At the PBE level, neutral Va$_{O}$ (site 4 of 4) in ordered Ge$_{0.75}$Si$_{0.25}$O$_2$ (C2) (24 atoms per supercell, pure elements as reference) shows a defect formation energy of 3.0 eV.